Computed values

| Crystal | Case | Method | Remark | Isotropic ¹⁷O hyperfine coupling [MHz] | Principal ¹⁷O hyperfine value (smallest in size) [MHz] | Principal ¹⁷O hyperfine value (middle in size) [MHz] | Principal ¹⁷O hyperfine value (largest in size) [MHz] |
|---|---|---|---|---|---|---|---|
| non-crystalline In–Ga–Zn oxide with [In]:[Ga]:[Zn] = 1:3:6 | O atom (neighbours Ga at 1.82 Å (which has 4 O), Zn at 1.92 Å (2 O), In at 2.07 Å (5 O); 3.2 Å from the defect) at an O vacancy (charge +1; the missing O was bonded to 1 Ga and 3 Zn; nearest metals Zn at 1.7 Å, Zn at 1.7 Å, Zn at 2.5 Å, Ga at 2.8 Å and Zn at 3.1 Å) | DFT (r2SCAN) | not checked against measurements; a learned potential made the glass; this form is never the stable one in HSE06 | -48.5 | -40.7 | -41.1 | -63.8 |
| InGaZnO4 (amorphous) | O atom (neighbours Ga at 1.87 Å (which has 4 O), Zn at 1.88 Å (4 O), Zn at 1.92 Å (3 O); 2.94 Å from the defect) at an O vacancy (charge +1; the missing O was bonded to 3 In and 1 Zn; nearest metals In at 1.8 Å, Zn at 1.9 Å, In at 2.5 Å, In at 2.6 Å and Ga at 3.5 Å) | DFT (r2SCAN) | not checked against measurements; a learned potential made the glass; this form is never the stable one in HSE06 | -51.1 | -40.8 | -40.9 | -71.6 |
| amorphous oxide of In and Zn in the atomic ratio 1:1 | O atom (neighbours In at 2.05 Å (which has 4 O), Zn at 2.10 Å (4 O), Zn at 2.11 Å (4 O), In at 2.19 Å (5 O); 2.87 Å from the defect) at an O vacancy (charge +1; the missing O was bonded to 4 In; nearest metals In at 2.1 Å, In at 2.3 Å, In at 2.4 Å, In at 2.4 Å and Zn at 3.3 Å) | DFT (r2SCAN) | not checked against measurements; a learned potential made the glass; it may ionize in a larger cell; this form is never the stable one in HSE06 | -35.0 | -29.0 | -29.3 | -46.7 |
| amorphous Ga-Zn oxide (Ga:Zn = 1:1) | O atom (neighbours Ga at 1.83 Å (which has 3 O), Ga at 1.86 Å (4 O), Zn at 1.94 Å (4 O); 5.49 Å from the defect) at an O vacancy holding one H (charge 0; as H on metal; the missing O was bonded to 3 Ga; nearest metals Ga at 1.8 Å, Ga at 1.9 Å, Ga at 2.3 Å, Zn at 3.1 Å and Zn at 3.2 Å) | HSE06 on r2SCAN geometries | not checked against measurements; a learned potential made the glass; this form is never the stable one in HSE06 | -40.1 | -22.1 | -22.4 | -75.6 |
| Ga2O3 (amorphous) | O atom (neighbours Ga at 1.89 Å (which has 4 O), Ga at 1.89 Å (4 O), Ga at 1.90 Å (3 O); 2.52 Å from the defect) at an O vacancy holding one H (charge 0; as H on metal; the missing O was bonded to 3 Ga; nearest metals Ga at 1.7 Å, Ga at 1.9 Å, Ga at 2.5 Å, Ga at 3.3 Å and Ga at 3.3 Å) | HSE06 on r2SCAN geometries | not checked against measurements; a learned potential made the glass; this form is never the stable one in HSE06 | -66.5 | -56.9 | -57.6 | -84.9 |
| non-crystalline In–Ga–Zn oxide with [In]:[Ga]:[Zn] = 2:3:1 | O atom (neighbours Ga at 1.84 Å (which has 3 O), In at 2.06 Å (6 O), Zn at 2.10 Å (5 O); 3.15 Å from the defect) at an O vacancy (charge +1; the missing O was bonded to 2 In and 2 Ga; nearest metals Ga at 1.9 Å, In at 2.3 Å, Ga at 2.5 Å, In at 2.8 Å and In at 3.6 Å) | DFT (r2SCAN) | not checked against measurements; a learned potential made the glass; it may ionize in a larger cell; this form is never the stable one in HSE06 | -38.1 | -27.7 | -28.4 | -58.1 |
| amorphous oxide of In and Ga in the atomic ratio 1:1 | O atom (neighbours Ga at 1.88 Å (which has 4 O), In at 2.05 Å (5 O), In at 2.23 Å (6 O); 2.46 Å from the defect) at an O vacancy (charge +1; the missing O was bonded to 1 In and 2 Ga; nearest metals Ga at 1.7 Å, Ga at 2.0 Å, In at 2.3 Å, In at 3.5 Å and In at 3.5 Å) | DFT (r2SCAN) | not checked against measurements; a learned potential made the glass; this form is never the stable one in HSE06 | -63.4 | -52.7 | -53.5 | -84.0 |
| amorphous In-Zn oxide (In:Zn = 1:3) | O atom (neighbours Zn at 1.91 Å (which has 4 O), Zn at 1.95 Å (4 O), Zn at 1.96 Å (5 O), Zn at 2.02 Å (4 O); H at 2.14 Å; 2.14 Å from the defect) at interstitial H (charge 0; as H on metal; nearest metals Zn at 1.7 Å, Zn at 2.0 Å, Zn at 2.2 Å, Zn at 2.7 Å and Zn at 2.8 Å) | LAK on r2SCAN geometries | a learned potential made the glass; the structure isn't a minimum in HSE06; this form is never the stable one in HSE06 | -48.8 | -34.3 | -34.5 | -77.4 |
| amorphous oxide of Ga and Zn in the atomic ratio 1:5 | O atom (neighbours Zn at 1.94 Å (which has 3 O), Zn at 1.96 Å (4 O), Zn at 1.97 Å (4 O), Zn at 2.06 Å (4 O); 3.21 Å from the defect) at an O vacancy (charge +1; the missing O was bonded to 4 Zn; nearest metals Zn at 1.8 Å, Zn at 2.0 Å, Zn at 2.2 Å, Zn at 2.7 Å and Zn at 3.6 Å) | LAK on r2SCAN geometries | not checked against measurements; a learned potential made the glass; this form is never the stable one in HSE06 | -38.3 | -29.7 | -29.9 | -55.3 |
| non-crystalline In–Ga–Zn oxide with [In]:[Ga]:[Zn] = 3:1:1 | O atom (neighbours Zn at 1.91 Å (which has 4 O), Zn at 1.99 Å (4 O), Zn at 2.08 Å (4 O), In at 2.27 Å (6 O); 2.49 Å from the defect) at an O vacancy holding two H (charge +1; as two H on metals; the missing O was bonded to 1 In and 3 Zn; nearest metals Zn at 2.0 Å, Zn at 2.1 Å, In at 2.2 Å, Zn at 2.8 Å and Zn at 3.3 Å) | LAK on r2SCAN geometries | a learned potential made the glass; the structure isn't a minimum in HSE06; this form is never the stable one in HSE06 | -22.7 | -0.6 | -0.9 | -66.5 |
| non-crystalline In–Ga–Zn oxide with [In]:[Ga]:[Zn] = 1:3:2 | O atom (neighbours Zn at 1.99 Å (which has 5 O), Zn at 2.00 Å (4 O), Zn at 2.05 Å (4 O), In at 2.19 Å (5 O); 3.87 Å from the defect) at an O vacancy holding one H (charge 0; as H on metal; the missing O was bonded to 1 In and 3 Ga; nearest metals Ga at 1.7 Å, In at 2.2 Å, Ga at 2.3 Å, Ga at 2.4 Å and Ga at 3.0 Å) | DFT (r2SCAN) | not checked against measurements; a learned potential made the glass; this form is never the stable one in HSE06 | -25.8 | -18.2 | -18.2 | -41.0 |
| amorphous In-Ga-Zn oxide (In:Ga:Zn = 1:1:2) | O atom (neighbours In at 2.13 Å (which has 4 O), In at 2.28 Å (6 O), In at 2.31 Å (6 O), In at 2.35 Å (5 O); 2.76 Å from the defect) at an O vacancy (charge +1; the missing O was bonded to 2 In and 2 Zn; nearest metals Zn at 2.0 Å, In at 2.1 Å, In at 2.3 Å, Zn at 2.4 Å and In at 3.2 Å) | HSE06 on r2SCAN geometries | not checked against measurements; a learned potential made the glass; this form is never the stable one in HSE06 | -64.1 | -53.4 | -54.4 | -84.5 |